First-principles data

Q: What does HSEsol give for the FeN4 (110) surface [P-1, no. 2] (3.6 Å thick film)?
A: The ionisation energy is 5.22 eV.

Q: What does r2SCAN+rVV10 give for a sheet of SiTe [C2] (3 layers)?
A: The ionisation energy is 4.26 eV.

Task: estimate the MS-B86bl result for the CaZnSi (11-20) surface [P6_3/mmc, no. 194] (10.4 Å thick film).
Answer: ionisation energy 3.86 eV

Task: estimate the LDA result for the Hg3STe2 (010) surface [Imm2, no. 44] (20.1 Å thick film) (remark: doubtful: the k-points may have missed a band edge, or a crossing of bands).
Answer: ionisation energy 5.20 eV

Q: What does vdW-DF2 give for the BeTlCl3 (110) surface [C2/m, no. 12] (6.8 Å thick film)?
A: The ionisation energy is 7.34 eV.

Q: What does vdW-DF-cx give for the (11-20) surface of LiBaBi [P63/mmc] (5.0 Å film)?
A: The ionisation energy is 2.41 eV.

Q: What does HSE06 give for the (010) surface of MgCd4Se5 [Cm] (8.6 Å film)?
A: The ionisation energy is 6.40 eV.

Q: What does LDA give for a sheet of TiSnS3Se (remark: doubtful)?
A: The ionisation energy is 6.19 eV.

Task: estimate the r2SCAN+rVV10 result for the (001) surface of Na3Ca2TaO6 [Fddd] (14.6 Å film).
Answer: ionisation energy 3.91 eV

Task: estimate the r2SCAN result for the Sr2ZrSnO6 (010) surface [P2_1/c, no. 14] (11.5 Å thick film).
Answer: ionisation energy 6.16 eV

Q: What does r2SCAN give for the (100) surface of RbNa2TaSe4 [I-42m] (3.8 Å film)?
A: The ionisation energy is 5.68 eV.

Task: estimate the r2SCAN result for the (110) surface of NaBaHgBi [F-43m] (8.5 Å film).
Answer: ionisation energy 3.51 eV